Computed values

With HSE06 hybrid DFT, we obtain for ZrIr2Si(001) surface (Cmcm, #63) (10.3 Å film) (remark: doubtful: it includes the strain energy of another functional's geometry) a surface energy σ of 2.87 J m-2.
With DFT (PBEsol), we obtain for the (100) surface of Rb2CuAuCl2Br4 (I4/mmm) (11.1 Å film) a surface energy σ of 0.13 J m-2.
Calculations on Sn4PSe3(100) surface (I4/mmm, #139) (11.6 Å film) with HISS (remark: doubtful: it includes the strain energy of another functional's geometry) yield a surface energy σ of 0.15 J m-2.
With r2SCAN+SOC, we obtain for Ag3SeF2(010) surface (Immm, #71) (7.7 Å film) a surface energy σ of 0.38 J m-2.
Calculations on La2AlSi(010) surface (Pmc21, #26) (6.1 Å film) with PET-OMAD-S (machine-learned potential) yield a surface energy σ of 0.80 J m-2.
Calculations on LaNi3Zn2(110) surface (Cmcm, #63) (12.2 Å film) with DFT (PBEsol) yield a surface energy σ of 1.43 J m-2.
Calculations on CsRbTlSb(010) surface (Imm2, #44) (12.4 Å film) with HSE06 hybrid DFT yield a surface energy σ of 0.16 J m-2.
With MACE-MPA-0 (machine-learned potential), we obtain for Mn2Ga2Sn(0001) surface (P-3m1, #164) (5.0 Å film) a surface energy σ of 1.03 J m-2.
With SOGGA, we obtain for the (0001) surface of W3Te4 (R-3) (7.8 Å film) (remark: doubtful: it includes the strain energy of another functional's geometry) a surface energy σ of 0.89 J m-2.
Calculations on LaCo2(11-20) surface (P6/mmm, #191) (5.8 Å film) with AM05 (remark: doubtful: it includes the strain energy of another functional's geometry) yield a surface energy σ of 1.87 J m-2.
Calculations on YB4(101) surface (P4/mbm, #127) (3.5 Å film) with DFT (PBEsol) yield a surface energy σ of 2.50 J m-2.
Calculations on CaScSb(100) surface (I4/mmm, #139) (4.5 Å film) with r2SCAN meta-GGA yield a surface energy σ of 0.94 J m-2.